Calculated properties

We ran DFT-PBE on ordered In0.5Ga0.5Se0.75Te0.125S0.125 (Amm2, orthorhombic) (+2% uniaxial strain along [010]) and found that its density of states within about 0.4 eV of the Fermi level is 0.053 states/eV per atom, its energy relative to the unstrained cell is 0.831 meV/atom and its uniaxial stress, positive in tension is 0.536 GPa.
When ordered AlP0.25As0.5Sb0.25 (Pmm2, orthorhombic) is calculated with PBE0, the calculated band gap is 2.0 eV.
We ran MACE-MPA-0 (machine-learned potential) on Hf4Ti4Si5 (Cmmm) (-1.5% biaxial strain in the (001) plane) (remark: doubtful: it relaxed to a cell whose proportions differ from the given one's by over 8%) and found that its energy relative to the unstrained cell is 1.632 meV/atom and its mean in-plane stress, positive in tension is -0.987 GPa.
We ran LAK on RuNiSi4 (R-3m) (at 2.5 GPa) and found that its density of states within about 0.2 eV of the Fermi level is 0.305 states/eV per atom.
We ran HSE06@PBE on CaNa4Te2Cl2 (I4/mmm, tetragonal) and found that its calculated band gap is 1.8 eV.
When cobalt nickel silicide (Co3Ni2Si10) (R-3m, rhombohedral) is calculated with DFT-PBE, the calculated band gap is 0.0 eV.
We ran SCAN on lithium barium tantalum oxide (Li2BaTa2O7) (I4/mmm, tetragonal) and found that its calculated smallest direct gap is 2.961 eV.
We ran DFT-PBE on NaGdO2 (I41/amd) (+2% biaxial strain in the (001) plane) and found that its net moment is 1.8 μB per atom.
We ran DFT-PBEsol on SnTiGe2O8 (Cmmm, orthorhombic) (on the lattice of HfSnGe2O8) (remark: without LO-TO splitting) and found that its top optical phonon is 730 cm⁻¹.
We ran DFT-PBE on α-Si3N4 (P31c, trigonal) (+2% biaxial strain in the (0001) plane) and found that its lattice constant a is 7.965 Å, its lattice constant c is 5.602 Å, its density is 3.027 g/cm³, its mean distance to the nearest neighbour is 1.753 Å, its shortest distance from N to its first shell of neighbours is 1.744 Å and its longest distance from N to its first shell of neighbours is 1.774 Å. When unstrained Si3N4 (α, P31c) is measured, a = 7.759, c = 5.613 Å and the density is 3.167 g/cm³.
We ran SCAN on lithium indium antimonide (Li2InSb) (P4/mmm, tetragonal) (+2.4% biaxial strain in the (001) plane) (remark: doubtful: the k-mesh, or the interpolation on it, may be too coarse) and found that its volume is 20 Å³ per atom.
We ran revPBE+D3(BJ) on gray antimony (Sb) (-1.5% biaxial strain in the (0001) plane, other dimensions held) (remark: doubtful) and found that its density of states within about 0.2 eV of the Fermi level is 0.164 states/eV per atom.
We ran DFT-PBEsol on YAlN2 (R-3m) (on the lattice of YScN2) and found that its mean distance to the nearest neighbour is 2.293 Å and its mean distance from the Al site to its 6 nearest neighbours is 2.249 Å.
We ran MACE-MPA-0 (machine-learned potential) on potassium lutetium titanium oxide (KLuTi2O6) (Amm2, orthorhombic) and found that its volume is 12 Å³ per atom.
We ran MS2 on Ga2NP (P3m1, trigonal) (P3m1 order with 38% unlike pairs) (remark: doubtful: it includes the strain energy of another functional's geometry) and found that its energy relative to the P3m1 order with 25% unlike pairs is 10.65 meV/atom.
We ran DFT-PBE on NaHZr2O5 (Cm, monoclinic) (remark: doubtful) and found that its hole mass (harmonic mean over directions) is 1.662 m_e.
We ran DFT-PBE on AuBiSe2 (P3m1) and found that its calculated band gap is 0.0 eV.
When the Mn-Fe-Pd-Ni compound MnFe2Pd3Ni6 (Pm, monoclinic) is calculated with MACE-MPA-0 (machine-learned potential), the shear modulus (Hill average) is 82.61 GPa and the Young's modulus (Hill average) is 214.9 GPa.
We ran DFT-PBE on TiOHCl (Pmm2) (-1.6% biaxial strain in the (001) plane) and found that its density of states within about 0.2 eV of the Fermi level is 0.372 states/eV per atom, its mean Fermi velocity is 2.422 10⁵ m/s, its spin polarisation near the Fermi level is 1.99 % and its largest spin moment on one atom is 0.611 μB.
When ordered In0.75Ga0.25P0.5As0.5 (Cm, monoclinic) (-0.8% biaxial strain in the (010) plane) is calculated with DFT-PBE, the lattice constant a is 13.85 Å, the lattice constant b is 4.227 Å, the lattice constant c is 7.264 Å, the density is 4.963 g/cm³, the mean distance to the nearest neighbour is 2.512 Å and the shortest distance from As to its first shell of neighbours is 2.504 Å.
When magnesium vanadium niobium oxide (Mg2V2Nb2O9) (P-3c1, trigonal) is calculated with PBE+U, the energy of formation is -2.9 eV per atom.
We ran DFT (LDA) on ordered Sn0.25Si0.75 (P3m1, trigonal) and found that its shear modulus (Hill average) is 48.80 GPa, its Young's modulus (Hill average) is 121.2 GPa, its elastic constant C11 is 147.6 GPa, its elastic constant C12 is 50.40 GPa, its elastic constant C13 is 31.34 GPa and its elastic constant C33 is 182.8 GPa.
We ran revPBE+D3(BJ) on wurtzite AlN (P63mc, hexagonal) and found that its shear modulus (Hill average) is 126.1 GPa, its Young's modulus (Hill average) is 313.8 GPa, its elastic constant C11 is 392.9 GPa, its elastic constant C12 is 137.9 GPa and its elastic constant C13 is 104.3 GPa. Measurements on it find a shear modulus of 130 GPa, a Young's modulus of 300 GPa (ceramic, 95% purity, zero open porosity), a C11 of 410 GPa, a C12 of 149 GPa (wurtzite, 298 K) and a C13 of 98.9 GPa (single crystal, ultrasonic pulse-echo).
We ran DFT (r2SCAN) on tetragonal CoBa2Si2O7 (spins ferromagnetic) and found that its net moment is 0.2 μB per atom.
When ordered Zn2Ge0.5Si0.5O4 (I-4, tetragonal) is calculated with DFT-PBEsol (remark: doubtful), the hole mass (harmonic mean over directions) is 2.946 m_e.
When calcium fluoride (CaF2) (P42/mnm, tetragonal) (at 2.5 GPa) is calculated with DFT-PBEsol, the calculated band gap is 6.9 eV. In the lab, CaF2 (Fm-3m) at ambient pressure shows a band gap of 12.0 eV (298 K).
When the Li-Ag compound LiAg2 (P-62m, hexagonal) (-3.6% uniaxial strain along [1-100]) is calculated with DFT (LDA) (remark: doubtful: the k-mesh, or the interpolation on it, may be too coarse), the density of states within about 0.2 eV of the Fermi level is 0.253 states/eV per atom.
When Zn2GaIn3O8 (R-3m) (+1.2% biaxial strain in the (0001) plane) is calculated with HSE06@PBE, the calculated smallest direct gap is 2.888 eV.
When TiSiC2 (R3m, rhombohedral) (+1.6% uniaxial strain along [11-20], other dimensions held) is calculated with DFT-PBEsol, the mean distance to the nearest neighbour is 1.932 Å, the shortest distance from C to its first shell of neighbours is 1.905 Å and the longest distance from C to its first shell of neighbours is 2.073 Å.
When ordered AlP0.5Sb0.5 (P3m1, trigonal) (-1% uniaxial strain along [11-20]) is calculated with CHGNet 0.3.0 (machine-learned potential), the lowest optical phonon at the zone centre (negative if imaginary) is 52.87 cm⁻¹.
When ZrSiO4 (Cmmm, orthorhombic) is calculated with DFT-PBE, the shear modulus (Hill average) is 121.0 GPa, the Young's modulus (Hill average) is 309.0 GPa, the Poisson's ratio (Hill average) is 0.277, the longitudinal speed of sound in a polycrystal is 9.030 km/s and the transverse speed of sound in a polycrystal is 5.015 km/s. Experiment gives ZrSiO4 (metamict zircon) a transverse speed of sound of 4.086 km/s (298 K, metamict, Hill average of single-crystal constants, ultrasonic pulse). Experiment gives ZrSiO4 (zircon, I41/amd) a shear modulus of 108.92 GPa (single crystal, 298 K, Hill average from single-crystal elastic constants, ultrasonic pulse), a Young's modulus of 210 GPa and a Poisson's ratio of 0.25 (298 K). Experiment gives ZrSiO4 (zircon, metamict) a longitudinal speed of sound of 8.308 km/s (single crystal, 298 K, metamict (radiation-damaged), Hill average from single-crystal elastic constants, ultrasonic pulse).
We ran DFT-PBE on ordered ZnS0.5Se0.5 (P3m1, trigonal) (-1% uniaxial strain along [11-20]) (remark: without LO-TO splitting) and found that its top optical phonon is 286 cm⁻¹.